formula, symmetry, theory, remark, formation enthalpy [eV atom⁻¹]
Pb1 Sn1 W6, "Pm3̄, #200", hybrid DFT (HSE06), doubtful: it includes the strain energy of another functional's geometry, 0.62
Ge1 Ir7, "Fm3̄m, #225", hybrid DFT (HSE06), doubtful: it includes the strain energy of another functional's geometry, -0.05
stannite copper cadmium germanium selenide, -, rSCAN, doubtful: it includes the strain energy of another functional's geometry, -0.42
ZrSn3S6Te2, P3m1, DFT-LDA, doubtful: it includes the strain energy of another functional's geometry, -0.72
BaSeI, Immm, hybrid DFT (HSE06), -, -1.84
Nb1 Pd3 Pt5, "Imm2, #44", MACE-MPA-0 (machine-learned potential), -, -0.36
AgCu3Zn4, P4/mmm, DFT (r2SCAN), -, -0.06
Co4 Fe1 Mn4 Pt1, "P4mm, #99", MACE-MPA-0 (machine-learned potential), -, -0.02
Li1 Nb1 O6 Sc2, "P2₁/c, #14", hybrid DFT (HSE06), -, -3.14
Hf3AuCu2Zn3, P-62m, TM, -, -0.27
Ag1 Hg2 Sb1, "Amm2, #38", DFT (r2SCAN), doubtful, 0.10
C1 Mn2 Sb1, "P6₃/mmc, #194", DFT (PBEsol), -, 0.07
SrIn2SnO6, R-3, DFT (PBEsol), -, -1.97
NbPtGa, P-62m, DFT (r2SCAN), -, -0.56
Co1 Fe2 Ge1, "P4/mmm, #123", hybrid DFT (HSE06), doubtful, -0.23
AuAg4Zn4, I4/mmm, MACE-MPA-0 (machine-learned potential), doubtful: it relaxed to a cell whose proportions differ from the given one's by over 8%, -0.08
lithium nitridoferrate(II), "Immm, #71", DFT (PBEsol), -, -0.32
B4 Cr1 Mo1 Nb4, "P4/m, #83", rev-vdW-DF2, -, -0.67
Cd1 Se3 Zn2, "P3m1, #156", MACE-MPA-0 (machine-learned potential), -, -0.68
Ag1 Bi1 Cs1 Rb1, "Amm2, #38", vdW-DF3-opt2, doubtful: it includes the strain energy of another functional's geometry, -0.34
LaYMn2Al6, Fm-3m, DFT (PBEsol), -, -0.28
copper(II) hexafluorozirconate, "P2/c, #13", SevenNet-l3i5 (machine-learned potential), -, -2.84
Hg1 Se1 Sn1 Te1, "Amm2, #38", r2SCAN+rVV10, -, -0.15
Li1 Ni3, "Pmm2, #25", WC, doubtful: it includes the strain energy of another functional's geometry, 0.04